Calculated properties

r²SCAN ΔSCF on r²SCAN+rVV10 geometries run on (0001) surface of α-quartz (SiO2) with 9.7 geminal silanol groups per nm², F atom (bonded to Ti; accepting an H bond from O; one of 4 alike) of intact adsorbed TiF4, coverage 0.70 per nm² (remark: not checked against measurements) finished: F 1s core-level shift (CLS) from the line of F bound to Ti in gas-phase TiF4 = -2.56 eV, initial-state component of the F 1s binding energy shift with respect to F bound to Ti in gaseous TiF4 = -1.58 eV, core-hole screening part of the F 1s CLS relative to F bonded to Ti in an isolated TiF4 molecule = -0.98 eV
PBEsol ΔSCF on r²SCAN+rVV10 geometries run on bare Si(100) p(2×2) surface with tilted dimers, F atom (bonded to Si of the surface; one of 3 alike) of reacted ClF3 (split into Cl (on Si) and 3 × F (on Si)), coverage 0.85 per nm² (remark: not checked against measurements; other products may be lower) finished: F 1s chemical shift referenced to gas-phase ClF3, mean of 3 F bonded to Cl = -2.74 eV
HSE06 ΔSCF on r²SCAN+rVV10 geometries run on bare a-Al2O3, F atom (bonded to W, and to Al of the surface; one of 2 alike) of intact adsorbed WF6, coverage 0.90 per nm² (remark: not checked against measurements; one small patch, and a learned potential made the glass; partly dissociated, with a bond stretched by over 18%; at best metastable, as a reacted form is lower) finished: F 1s core-level shift (CLS) from the line of F bound to W in gas-phase WF6 = -1.15 eV
r²SCAN ΔSCF on r²SCAN+rVV10 geometries run on TiN(111), with a full layer of NH in the places of the next N, F atom (in ClF, which has no bond to the surface; bonded to Cl) of reacted ClF3 (split into ClF2 (on Ti) and F (on Ti)), coverage 1.08 per nm² (remark: not checked against measurements; an idealized termination; other products may be lower; a charge-transfer final state, so the main line may lie higher) finished: ΔEB(F 1s) + Φ(adsorbate-free surface), relative to the average over 3 F bonded to Cl in gaseous ClF3 = -6.83 eV, final-state (screening) part of the F 1s shift (relative to F bonded to Cl in gaseous ClF3, a mean over 3 such atoms, after adding the adsorbate-free surface's work function) = -4.00 eV
r²SCAN ΔSCF on r²SCAN+rVV10 geometries run on aminated m-HfO2(001) surface with bridging NH2 and bridging OH coverages of 3.8 and 3.8 nm⁻², respectively, F atom (bonded to C; one of 6 alike) of intact adsorbed hexafluoroacetylacetone (enol), coverage 0.95 per nm² (remark: not checked against measurements; the surface is metastable, as it has a lower form; at best metastable, as a reacted form is lower; a bond of the surface opens) finished: ΔEB(F 1s) vs. F bonded to C in gas-phase Hhfac, mean of 6 alike atoms = -1.89 eV, initial-state part of the F 1s shift (relative to F bonded to C in gaseous Hhfac, a mean over 6 such atoms) = -1.23 eV, final-state (screening) part of the F 1s shift (relative to F bonded to C in gaseous Hhfac, a mean over 6 such atoms) = -0.66 eV
r²SCAN ΔSCF on r²SCAN+rVV10 geometries run on hydroxylated anatase TiO2(001), with 4.7 terminal OH per nm², F atom (in F2HOTi; bonded to Ti; accepting an H bond from O; one of 2 alike) of the adsorbed product of the step O-TiF3* + H2O → O-TiF2(OH)* + HF (earlier: TiF4 binds at O-H and loses F as HF), coverage 0.78 per nm² (remark: not checked against measurements; the real surface's full reconstruction is left out; the product may have lower forms) finished: F 1s core-level shift (CLS) from the line of F bound to Ti in gas-phase TiF4 = -2.81 eV, initial-state component of the F 1s binding energy shift with respect to F bound to Ti in gaseous TiF4 = -1.20 eV, core-hole screening part of the F 1s CLS relative to F bonded to Ti in an isolated TiF4 molecule = -1.61 eV
all-electron r²SCAN ΔSCF on r²SCAN+rVV10 geometries run on gaseous hexafluoroethane (C2F6), F atom (bonded to C; one of 6 alike), isolated molecule finished: F 1s core-level shift (CLS) from the line of F bound to H in gas-phase HF = 0.80 eV
HSE06 ΔSCF on r²SCAN geometries run on wurtzite GaN, F–Li defect pair (F_i–Li_Ga), charge -1, atom: F with 1 N at 1.49 Å and 1 Li at 1.75 Å, part of the defect (remark: such values missed their lab check, which had only other elements) finished: F 1s binding energy minus that of fluorine substituting for nitrogen in charge state +2 = -1.54 eV
PBEsol ΔSCF on r²SCAN+rVV10 geometries run on bare (111) slab of bixbyite-phase In2O3, F atom (bonded to Mo; one of 4 alike) of intact adsorbed MoF6, coverage 0.56 per nm² (remark: not checked against measurements; partly dissociated, with a bond stretched by over 18%; at best metastable, as a reacted form is lower; a bond of the surface opens) finished: F 1s core-level shift (CLS) from the line of F bound to Mo in gas-phase MoF6 = -3.62 eV
RPBE ΔSCF on r²SCAN+rVV10 geometries run on pristine CoSi2(111) terminated by a complete Si–Co–Si triple layer, F atom (bonded to Ta, and to Si of the surface; one of 2 alike) of intact adsorbed TaF5, coverage 0.91 per nm² (remark: not checked against measurements; partly dissociated, with a bond stretched by over 18%) finished: ΔEB(F 1s) + Φ(adsorbate-free surface), relative to the average over 5 F bonded to Ta in gaseous TaF5 = -2.43 eV
HSE06 ΔSCF on r²SCAN+rVV10 geometries run on bare β-Ga2O3 (010) surface, F atom (in C4F5; bonded to C; F-C 1.39 Å; one of 4 alike) of reacted hexafluorobutadiene (split into F (on Ga) and C4F5 (on Ga and O)), coverage 0.73 per nm² (remark: not checked against measurements; the surface is metastable, as it has a lower form; other products may be lower) finished: core-level F 1s binding-energy shift (relative to F bonded to C in gaseous C4F6, a weighted mean over 6 such atoms) = -2.52 eV
r²SCAN ΔSCF run on 4H-SiC (P6_3mc), F–Si defect pair (F_i–Si_C), 4H polytype, charge +3, on the C site with 4 Si at 1.89 Å, atom: F with 2 Si at 1.72 to 1.74 Å, part of the defect (remark: such values missed their lab check, which had only other elements) finished: F 1s binding energy minus that of fluorine substituting for carbon in charge state +1 = 1.12 eV, initial-state F 1s binding-energy shift with respect to the F_C defect with charge +1 = 1.01 eV, final-state contribution to the F 1s core-level shift relative to F on the C site in charge state +1 = 0.11 eV
PBEsol ΔSCF on r²SCAN+rVV10 geometries run on clean monoclinic ZrO2(-111) surface, F atom (bonded to Zr of the surface) of reacted SiMe3F (split into C3H9Si (on O) and F (on Zr)), coverage 0.75 per nm² (remark: not checked against measurements; other products may be lower) finished: core-level F 1s binding-energy shift (relative to F bonded to Si in gaseous SiMe3F) = -2.83 eV
r²SCAN ΔSCF on r²SCAN+rVV10 geometries run on clean Ta(110), F atom (in C4F2; bonded to C; F-C 1.35 Å) of reacted hexafluorobutadiene (split into 4 × F (on Ta) and C4F2 (on Ta)), coverage 0.81 per nm² (remark: not checked against measurements; other products may be lower) finished: ΔEB(F 1s) + Φ(adsorbate-free surface), relative to gaseous C4F6 F bonded to C at 1.35 Å = -2.94 eV, initial-state part of the F 1s shift (relative to F bonded to C in gaseous C4F6, F-C 1.35 Å, after adding the adsorbate-free surface's work function) = -0.05 eV, final-state (screening) part of the F 1s shift (relative to F bonded to C in gaseous C4F6, F-C 1.35 Å, after adding the adsorbate-free surface's work function) = -2.89 eV
HSE06 ΔSCF on r²SCAN+rVV10 geometries run on bare InP(110) surface, F atom (bonded to P of the surface; one of 2 alike) of reacted NF3 (split into N (on In and P), 2 × F (on P) and F (on In)), coverage 0.68 per nm² (remark: not checked against measurements; other products may be lower) finished: F 1s core-level shift (CLS) from the line of F bound to N in gas-phase NF3 = -3.99 eV
r²SCAN ΔSCF run on rhombohedral perovskite LaAlO3, H–F defect pair (H_i–F_O), charge 0, atom: F with 1 Al at 1.85 Å, 1 O at 2.34 Å and 3 La at 2.35 to 3.13 Å, part of the defect (remark: such values missed their lab check, which had only other elements) finished: F 1s binding energy minus that of fluorine substituting for oxygen in charge state +1 = -1.07 eV, initial-state F 1s binding-energy shift with respect to the F_O defect with charge +1 = -1.00 eV, final-state contribution to the F 1s core-level shift relative to F on the O site in charge state +1 = -0.07 eV